First-principles data

## Ag3Ta5 (C2/m), +0.8% biaxial strain in the (010) plane
DFT (r2SCAN) results
D(E) averaged from about 0.2 eV below to about 0.2 eV above EF: 0.807 states/eV per atom
strain energy per atom: 1.964 meV per atom
mean in-plane stress (negative in compression): 2.138 GPa

## CuNb3 (P4/nmm)
hybrid DFT (HSE06) results
D(E) averaged from about 0.2 eV below to about 0.2 eV above EF: 0.673 states/eV per atom

## HgCd2SnS4 (Cmmm)
DFT-LDA results
D(E) averaged from about 0.2 eV below to about 0.2 eV above EF: 0.232 states/eV per atom

## BiSnCd2Au (P3m1)
WC results
D(E) averaged from about 0.2 eV below to about 0.2 eV above EF: 0.472 states/eV per atom

## CuPt5 (P-62m)
MN12-L results
D(E) averaged from about 0.2 eV below to about 0.2 eV above EF: 1.487 states/eV per atom

## Ga3Co2Mn (P4/mmm)
DFT (r2SCAN) results
D(E) averaged from about 0.2 eV below to about 0.2 eV above EF: 0.404 states/eV per atom
degree of spin polarisation around EF: -24.28 %
maximum site-projected spin moment: 3.299 Bohr magnetons

## B19 PtV (Pmma), at 10 GPa
WC results
D(E) averaged from about 0.2 eV below to about 0.2 eV above EF: 0.938 states/eV per atom
average Fermi velocity: 3.273 10⁵ m/s

## InCu2Ni2Pd (P3m1)
hybrid DFT (HSE06) results
D(E) averaged from about 0.2 eV below to about 0.2 eV above EF: 0.343 states/eV per atom

## Al3Rh5 (Cmmm), +1% biaxial strain in the (001) plane
DFT (r2SCAN) results
D(E) averaged from about 0.2 eV below to about 0.2 eV above EF: 0.538 states/eV per atom
strain energy per atom: 2.840 meV per atom
mean in-plane stress (negative in compression): 3.403 GPa

## MoS2 (P63mc), on the lattice of VS2
TPSS results
D(E) averaged from about 0.2 eV below to about 0.2 eV above EF: 0.380 states/eV per atom

## Co4ZnGaN2 (P-6m2)
vdW-DF-cx results
D(E) averaged from about 0.2 eV below to about 0.2 eV above EF: 0.494 states/eV per atom

## LuNi5 (P6/mmm), +2% uniaxial strain along [0001]
DFT (r2SCAN) results
D(E) averaged from about 0.2 eV below to about 0.2 eV above EF: 0.743 states/eV per atom
degree of spin polarisation around EF: -53.39 %
maximum site-projected spin moment: 0.467 Bohr magnetons

## Heusler Ni2MnSb (Fm-3m)
DFT-LDA results
D(E) averaged from about 0.2 eV below to about 0.2 eV above EF: 0.558 states/eV per atom
average Fermi velocity: 4.474 10⁵ m/s
degree of spin polarisation around EF: -10.06 %
maximum site-projected spin moment: 3.391 Bohr magnetons

## Pd2SrO6 (P-31m)
rSCAN results
D(E) averaged from about 0.2 eV below to about 0.2 eV above EF: 1.081 states/eV per atom

## BiSnCu2In (C2/m), on the lattice of InAu2SnBi
hybrid DFT (HSE06) results
D(E) averaged from about 0.2 eV below to about 0.2 eV above EF: 0.346 states/eV per atom

## La3Ru2Ga3 (C2/m)
hybrid DFT (HSE06) results
D(E) averaged from about 0.2 eV below to about 0.2 eV above EF: 0.431 states/eV per atom

## Mo2VTi2 (R-3m), at 6 GPa
WC results
D(E) averaged from about 0.2 eV below to about 0.2 eV above EF: 1.255 states/eV per atom

## Pt4S (P-421c)
SCAN results
D(E) averaged from about 0.2 eV below to about 0.2 eV above EF: 0.434 states/eV per atom

## SnZnPb2Te4 (P4/mmm), at 1.5 GPa
DFT (r2SCAN) results
D(E) averaged from about 0.2 eV below to about 0.2 eV above EF: 0.151 states/eV per atom

## PdTaTe4 (Cm)
optB88-vdW results
D(E) averaged from about 0.2 eV below to about 0.2 eV above EF: 0.565 states/eV per atom

## NiCoCeAs2 (P4/nmm)
DFT (PBEsol) results
D(E) averaged from about 0.2 eV below to about 0.2 eV above EF: 0.807 states/eV per atom

## La4PtSe3 (Cmmm), -0.5% uniaxial strain along [010]
v2-sregTM results
D(E) averaged from about 0.2 eV below to about 0.2 eV above EF: 0.696 states/eV per atom

## GaTlSTe (P3m1), +3% biaxial strain in the (0001) plane
r²SCAN+D4 results
D(E) averaged from about 0.2 eV below to about 0.2 eV above EF: 0.061 states/eV per atom

## Sn3Ag2Sr (P6/mmm), on the lattice of SrAg2Al3
MS0 results
D(E) averaged from about 0.2 eV below to about 0.2 eV above EF: 0.313 states/eV per atom

## delafossite CoPdO2 (R-3m)
vdW-DF3-opt2 results
D(E) averaged from about 0.2 eV below to about 0.2 eV above EF: 0.181 states/eV per atom
average Fermi velocity: 4.694 10⁵ m/s

## RuRbCs2F6 (I4/m)
v2-sregTM results
D(E) averaged from about 0.2 eV below to about 0.2 eV above EF: 0.820 states/eV per atom
degree of spin polarisation around EF: -100 %
maximum site-projected spin moment: 0.821 Bohr magnetons

## Si3Ge6C (R3m), -1% uniaxial strain along [0001]
DFT (PBEsol) results
D(E) averaged from about 0.2 eV below to about 0.2 eV above EF: 0.072 states/eV per atom
strain energy per atom: 1.143 meV per atom
uniaxial normal stress (compression negative): -1.801 GPa

## Co4FeRe5 (P4/mmm)
DFT-LDA results
D(E) averaged from about 0.2 eV below to about 0.2 eV above EF: 1.389 states/eV per atom
degree of spin polarisation around EF: 9.23 %
maximum site-projected spin moment: 1.629 Bohr magnetons

## PdPt7 (Fm-3m), at 6 GPa
optB86b-vdW results
D(E) averaged from about 0.2 eV below to about 0.2 eV above EF: 1.840 states/eV per atom

## Pd3Ca2As (R-3m)
DFT (r2SCAN) results
D(E) averaged from about 0.2 eV below to about 0.2 eV above EF: 0.420 states/eV per atom

## ZnCu2AgSc4 (R-3m)
r²SCAN+SOC results
D(E) averaged from about 0.2 eV below to about 0.2 eV above EF: 0.668 states/eV per atom

## TiPo (P63/mmc)
DFT (r2SCAN) results
D(E) averaged from about 0.2 eV below to about 0.2 eV above EF: 0.781 states/eV per atom
average Fermi velocity: 2.029 10⁵ m/s